{"compound": "orthorhombic GaO4V", "space_group": "Cmcm", "system": "tin substitutional on gallium, on 1 of 6 sublattice sites", "method": "BEEF-vdW", "remark": "doubtful: it includes the strain energy of another functional's geometry", "substitution energy [eV]": 1.48}
{"compound": "monoclinic MoSSe7W3", "space_group": "Pm", "system": "arsenic substitutional on selenium (site 6 of 7), on 1 of 14 sublattice sites", "method": "rVV10", "substitution energy [eV]": 1.36}
{"compound": "monoclinic Al3C3Hf4Nb2", "space_group": "C2/c", "system": "neutral native aluminum interstitial, 24 atoms per supercell, pure elements as reference", "method": "OFR2", "remark": "doubtful: it includes the strain energy of another functional's geometry", "defect formation energy [eV]": 0.90}
{"compound": "orthorhombic Al2GaHf", "space_group": "F222", "method": "r²SCAN", "density [g/cm³]": 7.480, "mean distance to the nearest neighbour [Å]": 2.754, "mean distance from Ga to its 12 nearest neighbours [Å]": 2.882, "mean distance from Al to its 12 nearest neighbours [Å]": 2.882}
{"compound": "orthorhombic Al4CuNi2Pt", "space_group": "Pmmm", "system": "neutral copper on the aluminum site, 32 atoms per supercell, pure elements as reference", "method": "r²SCAN+rVV10", "defect formation energy [eV]": 0.93}
{"compound": "(0001)-oriented hexagonal Ru3Ta surface", "space_group": "P6_3/mmc", "system": "t_film = 8.7 Å", "method": "HSE", "calculated band gap [eV]": 0.00}
{"compound": "(10-10)-oriented rhombohedral BaPt3 surface", "space_group": "R-3m", "system": "t_film = 5.2 Å", "method": "HSE12s", "calculated band gap [eV]": 0.00}
{"compound": "In3GaP3As", "space_group": "Amm2", "system": "Zn substituting for Ga, 1 in 4", "method": "r²SCAN", "substitution energy [eV]": 0.90}
{"compound": "tetragonal BaGa6Ir", "space_group": "P4/mmm", "system": "neutral vacancy on the gallium sublattice (next to 5 Ga), 32 atoms per supercell, pure elements as reference", "method": "r²SCAN+SOC", "remark": "doubtful: it includes the strain energy of another functional's geometry", "defect formation energy [eV]": 1.25}
{"compound": "hcp Au", "space_group": "P63/mmc", "system": "(11-20) surface, 8.6 Å film", "method": "PET-OMat-S (machine-learned potential)", "surface energy [J/m²]": 0.82, "measured": "Au (Fm-3m): mean surface energy = 1.41 J/m² (at melting point, in vacuum, zero creep)"}
{"compound": "Mg2Pb5S5Se2", "space_group": "Cm", "system": "neutral Se vacancy (next to 6 Mg), 42-atom cell, from the pure elements", "method": "r²SCAN", "remark": "doubtful", "defect formation energy [eV]": 3.39}
{"compound": "BaIrNiSi2", "space_group": "I-4m2", "method": "GGA-PBEsol", "bulk modulus [GPa]": 70}
{"compound": "rhombohedral Bi2Sb2Te3", "space_group": "R-3m", "system": "lead substitutional on bismuth, on 1 of 8 sublattice sites", "method": "GGA-PBEsol", "substitution energy [eV]": 0.40}
{"compound": "(010)-oriented monoclinic Cu2NiSn4 surface", "space_group": "C2/m", "system": "t_film = 4.1 Å", "method": "GGA-PBEsol", "density of states within about 0.2 eV of the Fermi level [states/eV per atom]": 0.582}
{"compound": "orthorhombic FePbSn", "space_group": "Ima2", "method": "mBEEF", "density of states within about 0.4 eV of the Fermi level [states/eV per atom]": 0.573, "spin polarisation near the Fermi level [%]": -34.11, "largest spin moment on one atom [μB]": 2.864}
{"compound": "rhombohedral Mg5Zn", "space_group": "R32", "system": "aluminum substitutional on zinc, on 1 of 8 sublattice sites", "method": "HISS", "density of states within about 0.4 eV of the Fermi level [states/eV per atom]": 0.286}
{"compound": "(0001)-oriented 9R Li surface", "space_group": "R-3m", "system": "t_film = 14.9 Å", "method": "BLYP", "density of states within about 0.2 eV of the Fermi level [states/eV per atom]": 0.531}
{"compound": "triclinic CoNi3Pt4", "space_group": "P1", "method": "HSE", "remark": "doubtful: it includes the strain energy of another functional's geometry", "energy of formation [eV per atom]": -0.33}
{"compound": "orthorhombic AgAuCu12Ga2", "space_group": "Imm2", "method": "r²SCAN", "remark": "doubtful: it includes the strain energy of another functional's geometry", "energy of formation [eV per atom]": -0.04}
{"compound": "NbPo2H", "space_group": "R3m", "method": "rVV10", "bulk modulus [GPa]": 44}
{"compound": "ZnHfN2", "space_group": "P3m1", "system": "(11-20) surface, 6.5 Å film", "method": "r²SCAN+rVV10", "ionization potential [eV]": 4.62}
{"compound": "monoclinic CGaTi3", "space_group": "C2/m", "system": "tantalum substitutional on titanium (next to 1 C), on 1 of 18 sublattice sites", "method": "HSE", "density of states within about 0.4 eV of the Fermi level [states/eV per atom]": 0.461}
{"compound": "L12 Fe3Ge", "system": "silver substitutional on iron, on 1 of 24 sublattice sites", "method": "r²SCAN", "density of states within about 0.4 eV of the Fermi level [states/eV per atom]": 0.539, "spin polarisation near the Fermi level [%]": -5.12, "net spin moment of the cell [μB]": 56.91, "largest spin moment on one atom [μB]": 2.624}
{"compound": "SrZrO3", "space_group": "Pnma", "system": "Ge substituting for O (site 1 of 2), 1 in 24", "method": "HSE", "calculated widest gap near the Fermi level [eV]": 1.931, "calculated gap between filled and empty levels [eV]": 1.510, "net spin moment of the cell [μB]": 2, "largest spin moment on one atom [μB]": 0.723}
{"compound": "monoclinic GeSn", "space_group": "P2_1", "method": "r²SCAN", "energy of formation [eV per atom]": 0.15}
{"compound": "AlAuTi", "system": "(11-20)-oriented film, approx. thickness 11 Å, Ga instead of the outermost Al", "method": "v2-sregTM", "density of states within about 0.2 eV of the Fermi level [states/eV per atom]": 0.901, "spin polarisation near the Fermi level [%]": -4.42, "largest spin moment on one atom [μB]": 0.399}
{"compound": "CaMgGa2Al", "space_group": "I-4m2", "system": "(100) surface, 6.4 Å film", "method": "HSE", "calculated band gap [eV]": 0.00}
{"compound": "tetragonal As2CdO2Y2Zn", "space_group": "P-4m2", "method": "r²SCAN", "mean electron mass [electron masses]": 1.22}
{"compound": "monoclinic IrO4Y", "space_group": "P2_1/c", "system": "phosphorus substitutional on oxygen (site 1 of 4), on 1 of 32 sublattice sites", "method": "r²SCAN", "density of states within about 0.4 eV of the Fermi level [states/eV per atom]": 0.501}
{"compound": "tetragonal Au2HfZr", "space_group": "P4mm", "system": "neutral hafnium on the zirconium site, 32 atoms per supercell", "method": "r²SCAN", "density of states within about 0.4 eV of the Fermi level [states/eV per atom]": 0.478}
{"compound": "Ga2SeS", "space_group": "Pmn21", "method": "sX-LDA", "calculated smallest direct gap [eV]": 1.797}
{"compound": "tetragonal BaPdRhSb2", "space_group": "P4/nmm", "method": "PET-MAD-S 1.6 (machine-learned potential)", "shear modulus (Hill average) [GPa]": 30.12, "Young's modulus (Hill average) [GPa]": 80.75, "elastic constant C11 [GPa]": 137.1, "elastic constant C12 [GPa]": 45.34, "elastic constant C13 [GPa]": 66.65, "elastic constant C33 [GPa]": 128.5}